- Pr3Pt3Sb4 [I-43d, no. 220]: r2SCAN meta-GGA width of the hyperbolic range of photon energy 0.00 eV, chroma C* 5, lightness L* 71, redness a* -5, yellowness b* 0.0, least plasma energy over polarisations 1.47 eV
- Hf3TaN2 [Cmcm]: r2SCAN meta-GGA width of the hyperbolic range of photon energy 0.00 eV, chroma C* 6, lightness L* 71, redness a* 4, yellowness b* -5, least plasma energy over polarisations 3.28 eV
- ThAl4Si2 [Cmmm]: r2SCAN meta-GGA width of the hyperbolic range of photon energy 0.00 eV, chroma C* 0.0, lightness L* 89, redness a* 0.00, yellowness b* 0.0, least plasma energy over polarisations 5.17 eV
- TaRhGe [Pnma]: r2SCAN meta-GGA width of the hyperbolic range of photon energy 0.00 eV, chroma C* 4, lightness L* 78.1, redness a* -2, yellowness b* 4, least plasma energy over polarisations 1.39 eV